Formula	Space group	Theory	Result
Y3PdAl5	P-62m	DFT-r2SCAN	bare conduction-electron plasma energy Ep 3.13 eV; smallest principal Drude plasma energy ħω_p 3.01 eV; lowest plasmon frequency 14.27 eV; solar absorptance of an opaque sample 46 %; visible light transmittance of a 10 nm film 21 %; hyperbolic bandwidth 0.00 eV
strontium lanthanum scandium telluride Sr3La3ScTe8	No. 166	r2SCAN+rVV10	bare conduction-electron plasma energy Ep 2.50 eV; smallest principal Drude plasma energy ħω_p 2.39 eV; lowest plasmon frequency 1.02 eV; transparency window width above the plasmon energy 0.37 eV; solar absorptance of an opaque sample 75 %; visible light transmittance of a 10 nm film 81 %
quadruple perovskite TmCu3Mn4O12	Im-3	r2SCAN+U	bare conduction-electron plasma energy Ep 2.06 eV; solar absorptance of an opaque sample 75 %; visible light transmittance of a 10 nm film 66 %; average imaginary part of the interband relative permittivity (800–2500 nm) 1.9
palladium arsenide PdAs4	No. 14	DFT-r2SCAN	bare conduction-electron plasma energy Ep 4.06 eV; smallest principal Drude plasma energy ħω_p 3.57 eV; lowest plasmon frequency 18.33 eV; solar absorptance of an opaque sample 51 %; visible light transmittance of a 10 nm film 30 %; hyperbolic bandwidth 0.00 eV
iron ruthenium silicide Fe2RuSi	No. 47	DFT-r2SCAN	bare conduction-electron plasma energy Ep 3.70 eV; smallest principal Drude plasma energy ħω_p 1.26 eV; lowest plasmon frequency 20.58 eV; solar absorptance of an opaque sample 41 %; visible light transmittance of a 10 nm film 17 %; hyperbolic bandwidth 0.00 eV
molybdenum phosphide Mo8P5	No. 6	DFT-r2SCAN	bare conduction-electron plasma energy Ep 2.93 eV; smallest principal Drude plasma energy ħω_p 1.72 eV; lowest plasmon frequency 23.62 eV; solar absorptance of an opaque sample 41 %; visible light transmittance of a 10 nm film 19 %; hyperbolic bandwidth 0.00 eV
VAlB4	Immm	DFT-r2SCAN	bare conduction-electron plasma energy Ep 3.49 eV; solar absorptance of an opaque sample 51 %; visible light transmittance of a 10 nm film 36 %; average imaginary part of the interband relative permittivity (800–2500 nm) 26
DyBi	Fm-3m	r2SCAN+rVV10	bare conduction-electron plasma energy Ep 2.39 eV; lowest plasmon frequency 13.04 eV; solar absorptance of an opaque sample 58 %; visible light transmittance of a 10 nm film 32 %; average imaginary part of the interband relative permittivity (800–2500 nm) 10
CaMgIr	Pnma	DFT-r2SCAN	bare conduction-electron plasma energy Ep 3.45 eV; smallest principal Drude plasma energy ħω_p 3.26 eV; lowest plasmon frequency 8.33 eV; plasmonic figure of merit −ε′/ε″ at 633 nm 0.05; solar absorptance of an opaque sample 43 %; visible light transmittance of a 10 nm film 27 %
intermetallic Y2AuAl	No. 123	DFT-r2SCAN	bare conduction-electron plasma energy Ep 4.20 eV; smallest principal Drude plasma energy ħω_p 4.00 eV; lowest plasmon frequency 12.82 eV; plasmonic figure of merit −ε′/ε″ at 633 nm 0.22; solar absorptance of an opaque sample 43 %; visible light transmittance of a 10 nm film 26 %
vanadium dihydride	No. 139	DFT-r2SCAN	bare conduction-electron plasma energy Ep 3.97 eV; smallest principal Drude plasma energy ħω_p 3.89 eV; lowest plasmon frequency 12.82 eV; onset of interband transitions 0.33 eV; solar absorptance of an opaque sample 52 %; visible light transmittance of a 10 nm film 24 %
LaYB12	P4/mmm	DFT-r2SCAN	bare conduction-electron plasma energy Ep 5.79 eV; smallest principal Drude plasma energy ħω_p 5.62 eV; lowest plasmon frequency 1.83 eV; transparency window width above the plasmon energy 0.18 eV; solar absorptance of an opaque sample 44 %; visible light transmittance of a 10 nm film 74 %